Task: estimate the r2SCAN meta-GGA result for NaO2Pd (space group No. 12).
Answer: formation energy -1.00 eV/atom

Task: estimate the r²SCAN+rVV10 result for BiBrO2Sr (space group No. 63).
Answer: formation energy -2.19 eV/atom

Task: estimate the r2SCAN meta-GGA result for CsO3TiTl (space group No. 63).
Answer: formation energy -2.35 eV/atom

Q: What does HSE06 hybrid DFT give for CaS2Sr (space group No. 123)?
A: The formation energy is -2.30 eV/atom.

Task: estimate the DFT (PBE) result for BeIrLa (space group No. 129).
Answer: formation energy -0.51 eV/atom

Q: What does HSE06 hybrid DFT give for BeMg2N2 (space group No. 72)?
A: The formation energy is -0.79 eV/atom.

Task: estimate the r2SCAN meta-GGA result for CMoRe (space group No. 186).
Answer: formation energy 0.01 eV/atom

Experimentally, O3SrTi (perovskite, Pm-3m) has a formation enthalpy of -397 kcal/mol (298 K).
Task: estimate the r2SCAN meta-GGA result for O3SrTi (space group No. 108).
Answer: formation energy -3.45 eV/atom

Task: estimate the r2SCAN meta-GGA result for FeO6RhSr2 (space group No. 166).
Answer: formation energy -2.04 eV/atom

In the lab, AlNaO4Si (phase not stated) shows a formation enthalpy of -2092.8 kJ/mol (298 K).
Q: What does r²SCAN+U give for AlNaO4Si (space group No. 146) (spin polarization neglected)?
A: The formation energy is -2.99 eV/atom.

Q: What does r2SCAN meta-GGA give for Ca13Ni2Zn2 (space group No. 71)?
A: The formation energy is -0.04 eV/atom.

Task: estimate the r²SCAN+rVV10 result for HNbSe2 (space group No. 160) (spin polarization neglected).
Answer: formation energy -0.88 eV/atom